Simulation summary

Crystal; Symmetry; Case; Theory; Remark; Theoretical E_g^dir [eV]
GaSe; -; isolated sheet; WC; -; 2.178
GeSiO4; Cmmm; +2.4% uniaxial strain along [001], other dimensions held; HSE06@PBE; -; 4.576
ordered InP0.5As0.5; F-43m, cubic; -; PBEsol; doubtful: the gap is so narrow that the bands may be crossed or inverted; 0.068
KYHf2O6; Fm-3m; -; PBEsol; -; 2.538